Computed values

Sc2Ga3Al (Fmmm) | DFT-r2SCAN | interband ε2 (0.5 eV): 19 | interband ε2 (0.75 eV): 25 | interband ε2 (1 eV): 31 | interband ε2 (1.25 eV): 31 | interband ε2 (1.5 eV): 27 | interband ε2 (2 eV): 21
Sc6Fe2Zn (Immm) | DFT-r2SCAN | states at the Fermi level per eV per atom of its element (Sc 3d): 0.87 | states at the Fermi level per eV per atom of its element (Fe 3d): 0.61 | states at the Fermi level per eV per atom of its element (Zn 3d): 0.016
Pd4Au5Bi (C2/m) | DFT-HSE06 | calculated band gap: 0.00 eV
AuPaBr6 (P-1) | r2SCAN+rVV10 shifted to the HSE06 gap | onset of direct absorption at 1 per μm: 2.77 eV | calculated onset above band gap: 0.06 eV | onset of direct absorption at 10 per μm: 3.01 eV | direct absorption at 589 nm: 0.00 per μm | efficiency of an ideal solar cell 0.5 μm thick by direct absorption: 7.4 %
cubic K3Bi | r2SCAN+rVV10 | mean Bader charge (K): 0.69 e | mean Bader charge (Bi): -2.08 e
Hf2Fe3Ru (P6_3/mmc) | DFT-r2SCAN | absorption of a small sphere in water (400 to 700 nm): 11 μm²/μm³ | absorption of a small sphere in water (700 to 1350 nm): 3.5 μm²/μm³
Nb4NiGa (P4/mcc) | DFT-r2SCAN | unscreened plasma energy of free electrons: 2.48 eV | least unscreened plasma energy over polarisations: 2.25 eV | lowest plasmon: 18.77 eV | plasmonic quality −ε1/ε2 at 633 nm: 0.08 | sunlight absorbed by an opaque piece: 39 % | daylight through a 10 nm film: 18 %
Mg2AgAu2 (P4/mbm) | DFT-r2SCAN | energy of formation: -0.42 eV/atom